Calculated properties

PtSSe [P2₁/m], 2D sheet, 1-layer / DFT-LDA / IP 6.10 eV